DFT results

rev-vdW-DF2 run on ALD surface step H2* + F* → HF* + H* on Rh(111) with 11.9 nm⁻² of preadsorbed F, 1.01 nm² cell (remark: this method missed its lab check on clean surfaces' barriers; it binds differently on the clean surface) finished: transition-state energy relative to that on the clean surface, both referenced to the gas phase = 1.58 eV